Simulation summary

| Crystal | System | Method | Remark | Intrinsic-atomic-orbital (IAO) charge of O (ground state) [e] |
|---|---|---|---|---|
| Si4O5N2-covered Si(001) | O atom (bonded to 2 Si at 1.62 to 1.67 Å with an angle of 129°; 1.9 Å from the defect's centre; 5.2 Å into the amorphous Si4O5N2 from the interface) at a Si dangling bond (backed by two N and one O) with added F (charge 0; 4.1 Å into the amorphous Si4O5N2 from the interface) in a stack | HSE | one small model of the interface | -0.90 |
| HfO2 on InGa3Zn2O8 (both amorphous) | O atom (bonded to 2 Ga at 1.86 to 1.95 Å and 1 Zn at 2.02 Å; 6.8 Å into the amorphous InGa3Zn2O8 from the interface) in a stack | HSE | one small model of the interface | -0.92 |
| Al2O3 on indium-terminated (001) InP | O atom (bonded to 2 Al at 1.81 to 1.85 Å and 1 In at 2.14 Å; 0.7 Å into the amorphous Al2O3 from the interface) in a stack | HSE | one small model of the interface | -0.88 |
| amorphous Al2O3 on SnO(001) | O atom (bonded to 4 Sn at 2.18 to 2.24 Å; 7.6 Å into the SnO from the interface) in a stack | HSE06 on HSE06+D3(BJ) geometries | one small model of the interface | -0.84 |